{"formula": "the gas-phase reaction InMe2(dmp) + H2O → InMe(OH)(dmp) + CH4", "case": "dmp: 3-dimethylaminopropyl", "xc": "ωB97M(2)//PBE0-D3(BJ)", "remark": "not checked against measurements", "enthalpy of reaction at 298 K [kJ/mol]": -76.0}
{"formula": "F dopant at the O site of amorphous In-Zn-O with cation ratio In:Zn = 1:5", "xc": "DD-PBE0", "remark": "a learned potential made the glass; not checked against measurements; some of its traps are shallow in r2SCAN, and may ionise in a larger cell", "σ[ε(+1/-1)], site-to-site [eV]": 0.26}